r²SCAN on HSE06 geometries run on aluminum nitride (AlN), Ti_Al–Mg_Al, charge -1, spin 1/2, about Cs symmetry, nucleus: Al with 4 N at 1.85 to 1.89 Å, 3.03 Å from the atom with the most spin, mean of 2 alike (remark: the isotropic part lacks core polarization) finished: a_iso(²⁷Al) = 16.4 MHz, b(²⁷Al) = (A_∥ − A_iso)/2 = 0.71 MHz
DD-PBE0 on HSE06 geometries run on corundum (Al2O3), H_i–Zr_Al, charge -2, spin 1, about C3 symmetry, nucleus: Al with 6 O at 1.84 to 1.98 Å, 4.77 Å from the atom with the most spin, mean of 3 alike (remark: the isotropic part lacks core polarization) finished: a_iso(²⁷Al) = 4.16 MHz, b(²⁷Al) = (A_∥ − A_iso)/2 = 0.27 MHz